DFT results

Task: estimate the DFT (PBEsol) result for B2 CuZr (ε_[110] = -0.8%, uniaxial).
Answer: average DOS within approximately ±0.2 eV of the Fermi level 1.324 states/eV per atom, average vF 3.091 10⁵ m/s, spin polarization around the Fermi energy -3.00 %, maximum local spin moment 0.088 Bohr magnetons and total energy per atom referenced to zero strain 0.333 meV atom⁻¹

Task: estimate the LDA (VWN) result for 1T-PtSe2 (space group P-3m1) (-2% uniaxial strain along [1-100]).
Answer: average DOS within approximately ±0.2 eV of the Fermi level 0.253 states/eV per atom

Task: estimate the SCAN result for PbCaRu2O6 (space group I-42m).
Answer: average DOS within approximately ±0.2 eV of the Fermi level 0.450 states/eV per atom, spin polarization around the Fermi energy 7.28 % and maximum local spin moment 0.215 Bohr magnetons

Q: What does DFT (PBEsol) give for NbAg (space group Pmma)?
A: The average DOS within approximately ±0.2 eV of the Fermi level is 0.615 states/eV per atom and the average vF is 5.013 10⁵ m/s.

Task: estimate the DFT (PBE) result for AgCuNiSn (space group Pmm2) (ε_[001] = +3%, uniaxial).
Answer: average DOS within approximately ±0.2 eV of the Fermi level 0.431 states/eV per atom, total energy per atom referenced to zero strain 2.840 meV atom⁻¹ and uniaxial stress (+ tensile, − compressive) 1.911 GPa

Q: What does DFT-LDA give for ordered Nb0.5Ta0.5C (space group P4/mmm) (lattice fixed to that of HfTaC2)?
A: The average DOS within approximately ±0.2 eV of the Fermi level is 0.345 states/eV per atom and the average vF is 8.371 10⁵ m/s.

Task: estimate the vdW-DF-cx result for TaVSe5 (space group I4mm).
Answer: average DOS within approximately ±0.2 eV of the Fermi level 0.627 states/eV per atom and spin polarization around the Fermi energy 12.91 %

Task: estimate the DFT-LDA result for Zr3Ti3In2C2 (space group P-4m2).
Answer: average DOS within approximately ±0.2 eV of the Fermi level 0.632 states/eV per atom

Q: What does DFT (PBE) give for TiIrSi2 (space group P4/mmm)?
A: The average DOS within approximately ±0.2 eV of the Fermi level is 0.524 states/eV per atom and the average vF is 4.363 10⁵ m/s.

Q: What does DFT-LDA give for Zn2CuGeO4 (space group R3m)?
A: The average DOS within approximately ±0.2 eV of the Fermi level is 0.353 states/eV per atom.

Q: What does DFT (PBE) give for NbWO4 (space group Cmmm)?
A: The average DOS within approximately ±0.2 eV of the Fermi level is 0.478 states/eV per atom.

Task: estimate the DFT (PBEsol) result for NbSnS3Se (space group P3m1) (lattice fixed to that of VSnS3Se).
Answer: average DOS within approximately ±0.2 eV of the Fermi level 0.408 states/eV per atom

Task: estimate the PW91 result for ordered Mo0.5W0.5 (space group Cmm2).
Answer: average DOS within approximately ±0.2 eV of the Fermi level 0.555 states/eV per atom

Q: What does DFT (PBE) give for NbFeCoSi (space group F-43m) (-1.5% uniaxial strain along [110])?
A: The average DOS within approximately ±0.2 eV of the Fermi level is 0.295 states/eV per atom, the average vF is 2.701 10⁵ m/s, the spin polarization around the Fermi energy is 89.45 % and the maximum local spin moment is 1.052 Bohr magnetons.

Task: estimate the LDA+SOC result for MoGa (space group P213).
Answer: average DOS within approximately ±0.2 eV of the Fermi level 0.716 states/eV per atom

Q: What does DFT (PBEsol) give for NbWMo (space group I4mm)?
A: The average DOS within approximately ±0.2 eV of the Fermi level is 0.419 states/eV per atom, the average vF is 8.221 10⁵ m/s, the direction-averaged ωp is 7.241 eV, the intraband plasma energy for polarisation parallel to the basal plane is 7.476 eV, the Drude ħω_p (c-axis component) is 6.745 eV and the bulk resistivity × MFP, directional mean is 8.724 10⁻¹⁶ Ω m².

Task: estimate the PBE+D3(BJ) result for H2TaBiS6 (space group R3) (lattice fixed to that of H2TaNbS6).
Answer: average DOS within approximately ±0.2 eV of the Fermi level 0.459 states/eV per atom

Task: estimate the DFT (PBEsol) result for TiNbN2 (space group P4/mmm) (-1.5% biaxial strain in the (001) plane).
Answer: average DOS within approximately ±0.2 eV of the Fermi level 0.456 states/eV per atom, average vF 7.762 10⁵ m/s, total energy per atom referenced to zero strain 10.82 meV atom⁻¹ and mean in-plane stress σ∥ (positive = tensile) -11.63 GPa

Task: estimate the rev-vdW-DF2 result for SnZnSeTe (space group R3m).
Answer: average DOS within approximately ±0.2 eV of the Fermi level 0.089 states/eV per atom

Q: What does WC give for NiTa2 (space group Fm-3m) (+1.6% axial strain along [001] at fixed cross-section)?
A: The average DOS within approximately ±0.2 eV of the Fermi level is 1.243 states/eV per atom.

Task: estimate the DFT (PBE) result for ordered CoGa0.5Al0.5 (space group P4/mmm) (-1% isotropic strain within the (110) plane).
Answer: average DOS within approximately ±0.2 eV of the Fermi level 0.517 states/eV per atom, average vF 2.533 10⁵ m/s, total energy per atom referenced to zero strain 2.912 meV atom⁻¹ and mean in-plane stress σ∥ (positive = tensile) -3.864 GPa

Q: What does DFT (PBE) give for Sr2RuNbO6 (space group P4/mmm) (-4.5% biaxial strain in the (001) plane) (remark: doubtful)?
A: The average DOS within approximately ±0.2 eV of the Fermi level is 0.336 states/eV per atom, the spin polarization around the Fermi energy is -3.70 % and the maximum local spin moment is 0.416 Bohr magnetons.

Task: estimate the DFT (PBE) result for Ti3NiSi4 (space group Pm).
Answer: average DOS within approximately ±0.2 eV of the Fermi level 0.485 states/eV per atom

Task: estimate the DFT (PBE) result for TaWO5 (space group Amm2).
Answer: average DOS within approximately ±0.2 eV of the Fermi level 0.436 states/eV per atom

Task: estimate the DFT-LDA result for an atomically thin sheet of FeBr2 (strained +1% along both in-plane axes).
Answer: average DOS within approximately ±0.2 eV of the Fermi level 1.214 states/eV per atom, spin polarization around the Fermi energy -100 % and maximum local spin moment 3.323 Bohr magnetons

Task: estimate the RPBE result for ordered Ga0.25Al0.75As (space group P-3m1) (-2.4% isotropic strain within the (11-20) plane).
Answer: average DOS within approximately ±0.2 eV of the Fermi level 0.275 states/eV per atom

Q: What does r2SCAN meta-GGA give for NbSSe (space group R3m) (-1.6% isotropic strain within the (0001) plane)?
A: The average DOS within approximately ±0.2 eV of the Fermi level is 0.819 states/eV per atom and the average vF is 2.493 10⁵ m/s.

Q: What does DFT (PBE) give for ScBiTi2O6 (space group R3)?
A: The average DOS within approximately ±0.2 eV of the Fermi level is 0.535 states/eV per atom.

Task: estimate the DFT-LDA result for HfZrNbS6 (space group P3m1) (+1.2% isotropic strain within the (0001) plane).
Answer: average DOS within approximately ±0.2 eV of the Fermi level 0.310 states/eV per atom

Q: What does DFT (PBEsol) give for cubic Laves phase LaAl2?
A: The average DOS within approximately ±0.2 eV of the Fermi level is 0.645 states/eV per atom.

Q: What does DFT (PBE) give for Li4GeSiP4 (space group Amm2)?
A: The average DOS within approximately ±0.2 eV of the Fermi level is 0.205 states/eV per atom.

Task: estimate the RPBE result for Ru2Co (space group P-3m1).
Answer: average DOS within approximately ±0.2 eV of the Fermi level 1.474 states/eV per atom, average vF 3.740 10⁵ m/s, spin polarization around the Fermi energy -6.07 % and maximum local spin moment 1.376 Bohr magnetons